Computed values

Si, Se at a substitutional site adjacent to a Si vacancy, defect charge 0, total spin 1, approximate point group C3v by DD-PBE0 on HSE06 geometries (remark: such values missed their lab check; the ground state is unsure; not corrected for spin contamination) -> spin-spin contribution to the zero-field splitting D 683 MHz, magnitude of the spin-spin contribution to the fine-structure parameter E 0.00 MHz
4H-SiC (#186), O at the C position adjacent to a vacancy on the Si sublattice, 4H, q = 0, S = 1, C(h) and Si(k) sites, approx. Cs point group by PBEsol on HSE06 geometries (remark: such values missed their lab check; not corrected for spin contamination) -> spin-spin contribution to the zero-field splitting D 1597 MHz, magnitude of the spin-spin contribution to the fine-structure parameter E 175 MHz
sapphire (Al2O3), N interstitial, charge state +1, total spin 1, approximate point group C1 by DD-PBE0 on HSE06 geometries (remark: such values missed their lab check; a lower, rearranged state exists; the ground state is unsure; not corrected for spin contamination) -> spin-spin contribution to the zero-field splitting D 35345 MHz, magnitude of the spin-spin contribution to the fine-structure parameter E 192 MHz
MgO (Fm-3m), C on O's site, charge +1, spin 3/2, about Oh symmetry by r2SCAN on HSE06 geometries (remark: such values missed their lab check; not corrected for spin contamination; values under 150 MHz may be the supercell's) -> spin-spin contribution to the zero-field splitting D -1 MHz, magnitude of the spin-spin contribution to the fine-structure parameter E 0.00 MHz
wurtzite GaN (P63mc), Al on Ga's site next to interstitial N, charge +1, spin 1, about Cs symmetry by r2SCAN on HSE06 geometries (remark: such values missed their lab check; not corrected for spin contamination; values under 150 MHz may be the supercell's) -> spin-spin contribution to the zero-field splitting D 18147 MHz, magnitude of the spin-spin contribution to the fine-structure parameter E 9 MHz
alpha-quartz SiO2 (P3221), C on O's site next to Mg on Si's site, charge 0, spin 1, about C1 symmetry by DD-PBE0 on HSE06 geometries (remark: such values missed their lab check; the ground state is unsure; not corrected for spin contamination) -> spin-spin contribution to the zero-field splitting D 25657 MHz, magnitude of the spin-spin contribution to the fine-structure parameter E 734 MHz
C (#227), Mg at a substitutional site, defect charge 0, total spin 1, approximate point group C3v by r2SCAN on HSE06 geometries (remark: such values missed their lab check; not corrected for spin contamination) -> spin-spin contribution to the zero-field splitting D 2161 MHz, magnitude of the spin-spin contribution to the fine-structure parameter E 0.00 MHz